DFT results

## clean W(110), full inhibitor layer of pinacolborane (bound by HBpin → BC6H12O2* + ½ H2), 2.7 molecules per nm² in a 1.48 nm² surface cell
r2SCAN+rVV10 results
remark: this form may be reached only by further steps
mean length of the B-W bonds to the surface: 2.34 Å
mean length of the O-W bonds to the surface: 2.27 Å
mean length of the C-W bonds to the surface: 2.39 Å
mean Bader charge of a molecule's largest adsorbed fragment: -1.29 e
change in the cell's dipole moment from the uninhibited surface (positive if its positive end points outward): 2.02 e Å